Computed values

Task: estimate the PBEsol ΔSCF on r2SCAN+rVV10 geometries result for a surface Hf atom (bonded to 3 O, 4 F and H; 2.2 Å below the adsorbate-free surface's top heavy atom) beside intact adsorbed Si2H6 on HfO2(-111) (monoclinic, fluorinated, F coverage 18.3 nm⁻²) (adsorbate coverage of 0.76 per nm²) (remark: its lab check passed, but had no case like this; the surface is metastable, as it has a lower form; less sure, as electrons probably drifted into a level that the hole pulls down; less sure for a transition metal in a compound).
Answer: binding energy offset of the hafnium 4f7/2 photoemission peak from the substrate's own peak 0.88 eV

Q: What does PBEsol ΔSCF on r2SCAN+rVV10 geometries give for a Hf atom (bonded to 4 F, and to 3 N of the surface) of intact adsorbed HfF4 on (111) surface of TiN with a full NH overlayer where the next nitrogen layer would lie (adsorbate coverage of 1.08 per nm²) (remark: not checked against measurements; an idealized termination; less sure for a transition metal in a compound)?
A: The shift in Hf 4f7/2 core ionisation energy (binding energy plus adsorbate-free surface work function) relative to hafnium attached to 4 F in HfF4 gas is -6.34 eV.